Computed values

ordered Sn0.5Ge0.25Si0.25O2 (space group P2/m), biaxially strained by -2% in the (001) plane; GGA-PBEsol; lowest q = 0 optical phonon frequency ν_opt (minus sign if imaginary) 126.1 cm-1; average ε∞ 4.247; static refractive index n(0) averaged over directions 2.061
ReWS3Se (space group P3m1); LDA; net spin moment 0.06 μB per atom
Li2FeCuO4 (lithium iron copper oxide) (space group I-4m2), uniaxial strain ∥ [001]: -1.5%; PBE+U; net spin moment 0.67 μB per atom
Mg6Se5Te (space group R3); HSEsol; calculated minimum direct energy gap 3.353 eV